DFT results

formula; case; theory; remark; adsorption energy (negative if bound) [eV]
AlMe3 adsorbed on amorphous SiO2 with 2.1 OSiMe3 and 2.1 OH per nm²; associative (non-dissociative) adsorption at 0.69 nm⁻²; rev-vdW-DF2//r2SCAN+rVV10; "not checked against measurements; distant slab atoms move, so it may depend on the cell's size; one small patch, and a learned potential made the glass; counts from the monomer, though the vapour can be largely dimers; the surface is metastable, as it has a lower form"; -0.93